DFT results

## triclinic ZnInGaSe<sub>3</sub>S (P1, #1), electrons in the conduction band
HSE06 with spin–orbit coupling results
Seebeck coefficient α for a doping density of 1e+18/cm³ at 300 K: -281 μV K⁻¹
Seebeck coefficient α for a doping density of 1e+19/cm³ at 300 K: -112 μV K⁻¹
Seebeck coefficient α for a doping density of 1e+20/cm³ at 300 K: -30 μV K⁻¹

## monoclinic Sr<sub>2</sub>ZnRhO<sub>6</sub> (P2<sub>1</sub>/c, #14)
r²SCAN results
vibrational contribution to the free energy at 50 K: 54 meV/atom
vibrational contribution to the free energy at 100 K: 52 meV/atom
vibrational contribution to the free energy at 200 K: 40 meV/atom
vibrational contribution to the free energy at 298 K: 19 meV/atom
vibrational contribution to the free energy at 600 K: -82 meV/atom
vibrational contribution to the free energy at 1000 K: -273 meV/atom